DFT results

Compound	Case	Theory	Remark	Interatomic potential energy U(r) at r = 2 Å [eV]	Interatomic potential energy U(r) at r = 2.2 Å [eV]
isolated neutral Mn–Ge atom pair	zero of energy at infinitely separated atoms, lowest electronic state obtained	scalar-relativistic Hartree-Fock	not checked against measurements	1.259	-0.139